Calculated properties

1. monoclinic ordered Mo0.5W0.5Al3 [C2/m, #12]: rev-vdW-DF2 electronic DOS in a window of about ±0.2 eV centered on the Fermi energy 0.606 states/eV per atom, spin polarisation in the vicinity of the Fermi level 0.25 %, largest single-site spin moment (m_max) 0.356 Bohr magnetons